Within LDA, a bilayer of MoSSe (S-Mo-Se from the bottom) on MoSSe (Se-Mo-S from the bottom) in AbA AcA stacking (bottom-up stacking notation, uppercase anions) (remark: not checked against measurements) is found to have an energy difference ΔE with respect to the AbA BaB stacking order of 69.81 meV per unit cell and a d_int (distance between the layers' facing atomic planes) of 3.581 Å.

Within a mean-field microkinetic model on RPBE//rev-vdW-DF2 (worse than guessing on published processes), the Ru3(CO)12/SiH3N(CH3)2 thermal ALD process for RuSi on Ru/Si-terminated RuSi(110) (CsCl structure) (doses: 10 Pa for 2 s then 100 Pa for 10 s, with 5 s purges) (remark: this model missed its lab check; growth from the precursor alone may be false; the model has no sink for the precursor's carbon, so any that stays limits growth; saturation is unsure, as dense layers rebuild the surface; unlimited, CVD-like growth from an endless supply of gas, off the film's composition, with solid C favoured) is found to have a net Ru GPC at 100 °C of 12 atoms/nm², a net Si GPC at 100 °C of 0.00 atoms/nm², a net Ru GPC at 200 °C of 5500 atoms/nm², a net Si GPC at 200 °C of 1.3 atoms/nm², a net Ru GPC at 300 °C of 150000 atoms/nm² and a net Si GPC at 300 °C of 74 atoms/nm².

Within r²SCAN, Mo2N in I4_1/amd (remark: the lattice has imaginary phonons at 295 K in one or more functionals) is found to have a cell parameter a of 4.255 Å and a c-axis length of 7.926 Å. As measured, it has a = 4.21, c = 8.06 Å (tetragonal).

gaseous WH5⁺ (triplet, rearranged, cation of: tungsten pentahydride) was studied in ωB97X-D3(BJ), where its minimum internuclear distance r_min(W–H) equals 1.672 Å.

Within CCSD(T)//PBE0-D3(BJ), the gas-phase reaction PH2(OMe) → PH3 + HCHO (remark: not checked against measurements) is found to have a ΔH‡_298K for a single step of 309.6 kJ mol⁻¹.

Within r²SCAN, an O atom (neighbours Ga at 1.85 Å (which has 4 O), Ga at 1.92 Å (3 O), Ga at 1.92 Å (5 O); 3.23 Å from the defect) at an O vacancy (charge +1; the missing O was bonded to 2 Ga; nearest metals Ga at 1.7 Å, Ga at 1.9 Å, Ga at 3.0 Å, Ga at 3.5 Å and Ga at 3.6 Å) in amorphous Ga2O3 (remark: not checked against measurements; a learned potential made the glass; this form is never the stable one in HSE06) is found to have an isotropic hyperfine interaction constant of the ¹⁷O nucleus of -66.3 MHz, a smallest-magnitude principal value of the ¹⁷O hyperfine tensor of -54.4 MHz, a ¹⁷O hyperfine tensor eigenvalue of second-largest magnitude of -54.9 MHz and a largest-magnitude ¹⁷O A-tensor principal component of -89.6 MHz.

the F_O defect in a-In-Zn-O (In/Zn = 1/1) was studied in HSE06 (relaxed in HSE06) (remark: a learned potential made the glass; not checked against measurements; some sites trap no further electrons; some of its traps are shallow in r2SCAN, and may ionise in a larger cell), where its standard deviation of the (+1/-1) charge transition level over sites equals 0.58 eV.

Within r²SCAN, an O atom (bonded to 2 Ga and 1 Zn; 3.96 Å from the defect) at interstitial H (charge -1; as a hydroxyl; nearest metals Ga at 2.4 Å, Zn at 2.4 Å, Ga at 2.7 Å, Ga at 2.9 Å and Ga at 2.9 Å) in amorphous Ga-Zn oxide (Ga:Zn = 2:1) (remark: such values missed their lab check; a learned potential made the glass; metals trap two of the electrons, and in HSE06 such forms are almost never as stable as charge +1; includes a lasting rearrangement of the glass) is found to have a ¹⁷O C_Q of 3.65 MHz and an electric-field-gradient (EFG) asymmetry η of 0.55.

Within PBEsol, wurtzite-structure Al0.67Sc0.33N with 8.33% of its cation sites occupied by Ga ((0001) layer biaxially strained by 0%, one Al28Sc16Ga4N48 quasirandom cell, no configurational averaging) (remark: the same calculation in HSE06 missed its lab check) is found to have a theoretical Eg (counting any defect levels) of 3.22 eV.

an isolated neutral Pt–Hg atom pair (lowest state found, referenced to the free atoms) was studied in scalar-relativistic MP2 (remark: not checked against measurements; lacks spin-orbit coupling, which matters here), where its pair potential V(r) at r = 2 Å equals 2.029 eV, its pair potential V(r) at r = 2.2 Å equals -0.425 eV and its pair potential V(r) at r = 2.4 Å equals -1.007 eV.

Within r2SCAN+rVV10, a ferroelectric o-phase (Pca21) Hf0.5Zr0.5O2 (001) layer between two grounded W (110) contacts (8 cation planes thick, ordered alloy, bcc W strained to fit the film, abrupt single-domain model, polarization counted from cubic fluorite, with 1/2 N added for each outermost cation at its top interface, polarized away from the top interface, at the interface that the polarization points toward) (remark: not checked against measurements) is found to have a d(outermost film cations–first electrode plane) of 2.56 Å, a buckling of the interfacial electrode plane of 0.34 Å, a total Bader charge in the interface-side half of the electrode slab of -0.04 e/nm², an average atoms-in-molecules (AIM) charge q(O) of the film's outermost oxygen of -1.26 e and a maximum height of the film's O atoms above its outermost cation plane of 0.91 Å.

Within CCSD(T)//ωB97X-D3(BJ), gaseous InH(OEt) (name: ethoxohydridoindium) (remark: not checked against measurements) is found to have an ionization energy without geometry relaxation of 7.73 eV, an adiabatic IP of 6.78 eV, a vertical electron affinity of 1.40 eV, an adiabatic EA of 1.91 eV and a vertical detachment energy (VDE) of the anion of 2.24 eV.

*RhH(PF3)2 + *H → *Rh(PF3)2 + *H2 on Rh(111) was studied in rev-vdW-DF2 (remark: this method missed its lab check; a bond is so stretched that an adsorbate may be little more than its pieces; a ligand is bound by another atom than usual; the barrier may be far too high, as the path may not begin at the reactant's lowest pose; no saddle was found on the path), where its Ea along the proposed path (from separately adsorbed reactants) equals 1.06 eV.

Within r2SCAN+rVV10, the reaction 1/2 H2(g) → H(surface) on InP(110) surface carrying 16.3 adsorbed hydrogen atoms per nm², with no adsorbates beforehand (1.47 nm² surface cell) (remark: this method missed its lab check on metals; a rebuilt layer, which a real surface needn't reach) is found to have a mean energy of reaction for building up this coverage from zero of 0.00 eV and an average ΔE of reaction over the coverage range from 12.2 per nm² to the present coverage of 0.15 eV.

The fluorine interstitial in rhombohedral MoS2 was studied in HSE06 (remark: a lower state may be missing; this method missed its lab check), where its (+/-) thermodynamic transition level above the valence band edge equals 0.35 eV and its (+/-) thermodynamic transition level below the conduction band edge equals 0.98 eV.

Within r2SCAN+rVV10, the reaction Si-CH3 + HCl → Si-Cl + CH4 of one molecule with one Si-CH3 bond in Si30C10O55H30 supercell representing OSG (SiCOH) with 1 terminal methyl per 3 Si (min. found across such bonds) (remark: barely checked against measurements; the glass is a bond-switching model; probably about 0.2 eV too low, to judge by coupled cluster on molecules) is found to have a transition state energy ETS (referenced to the free gas and pristine glass) of 1.49 eV.